rSCAN gives HfZr$_{2}$SiO$_{8}$ (Pmmm) an electron band mass of 0.60 m_e. DFT-PBE predicts that PbSrSn$_{2}$O$_{6}$ (P4/mmm) has an electron band mass of 0.21 m_e. DFT-PBEsol predicts that anatase TiO$_{2}$ (I4$_{1}$/amd) (ε$_{biax}$ = -0.5% in the (110) plane) has an electron band mass of 0.56 m_e. Measurements on unstrained TiO2 (anatase, I41/amd) find an electron mass of 1 m_e (smallest effective mass, slightly oxygen-deficient). DFT-r2SCAN predicts that zinc-blende BeS (F-43m) (-2% axial strain in the [001] direction) has an electron band mass of 0.37 m_e. DFT-PBEsol gives ZrGe3O8 (P-4m2) an electron band mass of 0.36 m_e. r2SCAN+rVV10 predicts that InB$_{7}$N$_{8}$ (Cmm2) (P = 4 GPa) has an electron band mass of 0.83 m_e. PBE+D3(BJ) gives Sb$_{2}$S$_{3}$ (R-3m) (remark: doubtful: the gap is so narrow that the bands may be inverted) an electron band mass of 0.17 m_e. DFT (LDA) predicts that MgCd$_{2}$ZnO$_{4}$ (P3m1) (ε$_{biax}$ = -1.5% in the (11-20) plane) (remark: doubtful: the gap is so narrow that the bands may be inverted) has an electron band mass of 0.10 m_e. DFT-PBEsol gives Al$_{7}$N$_{2}$P$_{3}$As$_{2}$ (Imm2) (+1% axial strain in the [001] direction) (remark: doubtful: the gap is so narrow that the bands may be inverted) an electron band mass of 0.17 m_e. DFT-PBE gives Hf$_{2}$SnSiO$_{8}$ (I-4m2) (ε$_{biax}$ = -3% in the (001) plane) an electron band mass of 0.55 m_e. vdW-DF gives Zr2N2O (I4/mmm) (remark: doubtful) an electron band mass of 0.37 m_e. DFT-r2SCAN gives Sr$_{2}$CaF$_{6}$ (Immm) an electron band mass of 0.54 m_e. mBJ gives Sr$_{2}$TiSnO$_{6}$ (I4/m) (fixed Sr$_{2}$HfSnO$_{6}$ cell) an electron band mass of 0.52 m_e. DFT-PBEsol gives ordered Sn$_{0.75}$Si$_{0.25}$O$_{2}$ (R-3) (+2.4% equibiaxial strain in (0001), other strain components zero) an electron band mass of 0.14 m_e. DFT (LDA) predicts that PbZrO$_{3}$ (P4mm) has an electron band mass of 0.32 m_e. DFT-PBEsol predicts that Zn$_{2}$InScO$_{5}$ (P6$_{3}$/mmc) (fixed Zn$_{2}$InGaO$_{5}$ cell) has an electron band mass of 0.25 m_e. DFT-PBEsol predicts that BaAl$_{2}$TiO$_{6}$ (P4/mmm) has an electron band mass of 0.92 m_e. optB88-vdW gives Ge5HfN8 (I-4) an electron band mass of 0.21 m_e. DFT-PBE gives ZnCdV$_{2}$O$_{7}$ (C2/m) (ordered C2 structure with 67% unlike-atom pairs) an electron band mass of 1.87 m_e. DFT-PBE gives ordered Hg$_{0.25}$Zn$_{0.75}$S (P3m1) (ε$_{biax}$ = +0.75% in the (0001) plane) an electron band mass of 0.12 m_e. DFT-PBE gives Na$_{2}$TaNbO$_{6}$ (R-3) (remark: doubtful) an electron band mass of 0.48 m_e. DFT-PBEsol gives La$_{2}$ScAlO$_{6}$ (P4/mmm) an electron band mass of 0.55 m_e. DFT-r2SCAN gives ZrSi$_{2}$O$_{6}$ (C222) (ε$_{biax}$ = +2.4% in the (001) plane) an electron band mass of 0.64 m_e. DFT-PBE predicts that Cd$_{2}$As$_{3}$I (C2/c) (ε$_{biax}$ = +3% in the (001) plane) has an electron band mass of 0.28 m_e.